Computed values

crystal & experiment & functional & spin moment of manganese [μ_B] \\
\hline
marokite (CaMn2O4) & ordered moment = 3.6 μB (orthorhombic, for Mn, 4.2 K) & BEEF-vdW & 3.12 \\